restructured amorphous SiO2 bearing OH groups, of which 4.1 per nm² have been replaced with chlorine, reaction OH(surface) + HCl(g) → Cl(surface) + H2O(g), 1.45 nm² slab cell; rev-vdW-DF2//r²SCAN+rVV10 (remark: not checked against measurements; a rebuilt layer, which a real surface needn't reach; one patch of a glass that a learned potential made); avg. reaction energy, zero to current coverage 0.21 eV; mean ΔE_rxn from 2.8 nm⁻² up to this coverage 0.26 eV
4H-SiC [P63mc], F on C's site next to N on C's site, 4H polytype, charge +1, spin 1/2, on the hexagonal site of C and the quasi-cubic site of C, about C1 symmetry, nucleus: Si with 3 C at 1.86 to 1.90 Å, with the most spin; DD-PBE0 on HSE06 geometries (remark: this charge is never the stable one); integrated spin magnetization in the atom's Voronoi volume 0.373 electrons
reduced-density amorphous InGaZnO4 (ρ = 5.53 g cm⁻³), Zn atom (bonded to 4 O; 2.38 Å from the defect) at an O vacancy holding two H (charge +2; as one H on metal and a hydroxyl; the missing O was bonded to 1 In and 2 Ga; nearest metals Ga at 1.7 Å, In at 2.2 Å, Ga at 2.5 Å, Zn at 3.0 Å and Ga at 3.5 Å); HSE06 on r²SCAN geometries (remark: such values missed their lab check; a learned potential made the glass); nuclear quadrupole coupling constant C_Q of ⁶⁷Zn 30.1 MHz
monoclinic HfO2, N_i defect, charge +2, spin 1/2, about C1 symmetry, nucleus: Hf with 7 O at 2.03 to 2.26 Å and 1 N at 2.93 Å, 2.93 Å from the atom with the most spin; r²SCAN on HSE06 geometries (remark: the isotropic part lacks core polarization); ¹⁷⁷Hf isotropic hyperfine parameter a_iso 22.6 MHz; dipolar ¹⁷⁷Hf hyperfine coupling constant T (A∥ = a_iso + 2T) 1.64 MHz
Ru(0001) (clean surface), surface Ru atom (bonded to 9 Ru, and to Sn of the adsorbate; level with the adsorbate-free surface's top heavy atom) beside reacted Sn(NMe2)4 (split into C6H18N3Sn (on Ru) and C2H6N (on Ru)), areal coverage of 0.99 per square nanometer; r²SCAN ΔSCF on r²SCAN+rVV10 geometries (remark: its lab check passed, but had no case like this; other products may be lower); Ru 3d5/2 XPS peak position on a Fermi-referenced binding-energy scale calibrated with one measured line 279.63 eV; EB(Ru 3d5/2) − EB(substrate Ru 3d5/2) -0.36 eV; initial-state contribution to the Ru 3d5/2 core-level shift relative to the substrate peak -0.37 eV; Ru 3d5/2 core-level shift from the substrate line (final-state part only) 0.01 eV
clean TiN(100) surface, reaction Ru(chd)(CO)3 → Ru(chd)(CO)2* + CO* (Ru(chd)(CO)3 = tricarbonyl(1,3-cyclohexadiene)ruthenium) at a full inhibitor layer of acetylacetone (enol) (bound by Hacac → C5H7O2* + ½ H2; 3.4 per nm²), in-plane cell area 1.78 nm²; rev-vdW-DF2//r²SCAN+rVV10 (remark: not checked against measurements; from a constrained structure, not a true saddle; its electronic state is in doubt); activation barrier relative to the adsorbed state 3.54 eV
normal As-As bond close to the interface between Al2O3 and the As-terminated In0.5Ga0.5As(001) surface, 1.2 Å into the In0.5Ga0.5As from interface 2, the lower As-terminated (001) face of In0.5Ga0.5As against Al2O3, total charge 0, reaction: As-As + H2O → As-OH + H-As; r2SCAN meta-GGA (remark: one path at one site in one model; an end point may not be fully relaxed; not checked against measurements); final-state energy on the reaction path, measured from the unreacted neutral site and isolated H2O 0.37 eV
CsCl-type RhAl(110)/3.2 O atoms per nm²/CsCl-type RhAl(110) junction, sequence from the lowest layer up, close-packed atomic rows parallel to each other; PBEsol + Landauer transport (remark: the same calculation in r2SCAN missed its lab check on sharp joins of pure metals; an idealized interface); area-specific resistance 3.40 fΩ m²; average electron reflection coefficient 58.9 %; Landauer–Büttiker conductance per unit area 0.1730 ×10¹⁵ S/m²